CdZnTe₂ (space group #115) by DFT-PBEsol -> V/N 31.0 Å3/atom
ScYTe₂ (space group #166) by SevenNet-0 (machine-learned potential) -> single-crystal elastic constant C44 40.10 GPa, Poisson's ratio (Voigt–Reuss–Hill average) 0.341, vL (polycrystal) 3.825 km/s, transverse acoustic velocity vT in polycrystalline form 1.878 km/s, Debye temperature from elastic constants 208.0 K
NiAs-type nickel(II) telluride (space group #194) by DFT-PBEsol -> DOS within ~0.2 eV of EF 0.597 states/eV per atom
Ni₂Pd₃VSiGe₂ (space group #6), (001)-plane biaxial strain: +1.2% by DFT-PBEsol -> lattice parameter a 6.219 Å, cell parameter along the b axis 3.614 Å, length of lattice vector c 6.189 Å, mass density 8.963 g/cc, average distance from each atom to its closest neighbor 2.401 Å, d_min(Pd–first shell) 2.503 Å
SnBi (space group #225) by RPBE (remark: doubtful: the k-mesh, or the interpolation on it, may be too coarse) -> DOS within ~0.2 eV of EF 0.636 states/eV per atom, ⟨vF⟩ 12.39 10⁵ m/s
MnSe (space group P63/mmc), +1% uniaxial strain along [0001] by DFT-PBEsol -> magnetic moment 0.00 μ_B/atom
MnCoPtNi (space group Pmmm) by DFT-PBEsol -> lattice parameter a 3.586 Å, cell parameter along the b axis 3.616 Å, length of lattice vector c 3.679 Å, mass density 12.80 g/cc, average distance from each atom to its closest neighbor 2.546 Å, d_min(Pt–first shell) 2.546 Å
WHfO₅ (space group #6), (100)-plane biaxial strain: -1.5% by DFT-PBEsol -> E_strained − E_unstrained 4.911 meV per atom, mean in-plane stress σ∥ (positive = tensile) -3.552 GPa